DFT results

Q: What does r²SCAN give for Mg4RhAg (P4/mmm) (at 4.5 GPa)?
A: The frequency of the lowest Γ-point optical mode (negative values denote imaginary frequencies) is 77.82 cm⁻¹.

Task: estimate the PET-OMat-S+D3(BJ) (machine-learned potential) result for Sn2PtS3Se3 (P3m1) (+1.2% uniaxial strain along [0001]).
Answer: frequency of the lowest Γ-point optical mode (negative values denote imaginary frequencies) 25.64 cm⁻¹

Task: estimate the GGA-PBEsol result for NbNiCu (I4mm).
Answer: frequency of the lowest Γ-point optical mode (negative values denote imaginary frequencies) 163.1 cm⁻¹

Q: What does DFT-LDA give for cesium hexachloroniobate(V) (CsNbCl₆) (#148)?
A: The frequency of the lowest Γ-point optical mode (negative values denote imaginary frequencies) is 56.57 cm⁻¹.

Task: estimate the GGA-PBEsol result for thallium(I) orthovanadate (Tl₃VO₄) (#44) (uniaxial [100] strain of +1.5%, laterally clamped).
Answer: frequency of the lowest Γ-point optical mode (negative values denote imaginary frequencies) 20.54 cm⁻¹, orientationally averaged electronic relative permittivity εr,∞ 5.728 and static refractive index n(0) averaged over directions 2.393

Q: What does GGA-PBEsol give for BaPdAgCd (#160)?
A: The frequency of the lowest Γ-point optical mode (negative values denote imaginary frequencies) is 55.15 cm⁻¹, the ρab (phonon-limited, 300 K) is 13.59 μΩ cm, the c-axis electron-phonon resistivity at room temperature is 42.89 μΩ cm, the λe-ph is 0.320 and the electron MFP at room temperature is 9.948 nm.

Task: estimate the r²SCAN result for PbZn4SSe4 (R3m) (on the lattice of CdZn4SSe4).
Answer: frequency of the lowest Γ-point optical mode (negative values denote imaginary frequencies) -30.33 cm⁻¹

Task: estimate the r²SCAN result for ScZr₃ (#123) (same cell size and shape as YZr₃).
Answer: frequency of the lowest Γ-point optical mode (negative values denote imaginary frequencies) 87.21 cm⁻¹, ρab (phonon-limited, 300 K) 79.32 μΩ cm, c-axis electron-phonon resistivity at room temperature 108.2 μΩ cm, λe-ph 0.887 and electron MFP at room temperature 1.927 nm

Q: What does GGA-PBEsol give for MgLaPt₂P₂ (#164) (same cell size and shape as MgLaNi₂P₂)?
A: The frequency of the lowest Γ-point optical mode (negative values denote imaginary frequencies) is 76.58 cm⁻¹.

Task: estimate the GGA-PBEsol result for TaRh₂B₄ (#71) (uniaxial [001] strain of +1.5%, laterally clamped).
Answer: frequency of the lowest Γ-point optical mode (negative values denote imaginary frequencies) 113.9 cm⁻¹

Q: What does HSE06+D3(BJ) give for Ta₃NbSe₈ (#166)?
A: The frequency of the lowest Γ-point optical mode (negative values denote imaginary frequencies) is 89.77 cm⁻¹.

Task: estimate the EAM (force field) result for Fe7Co (R-3m).
Answer: frequency of the lowest Γ-point optical mode (negative values denote imaginary frequencies) 139.8 cm⁻¹